Computed values

Formula, Method, Remark, Nearest-neighbor distance of the In atom (to Te) in the +1 charge state [Å], "In Bader charge, charge state +1 [e]"
In substituting for Mo in free-standing monolayer 2H-MoTe₂, HSE06, "r2SCAN+rVV10 and HSE06 give different structures; such sites, shapes and spins missed their lab check", 2.85, 0.81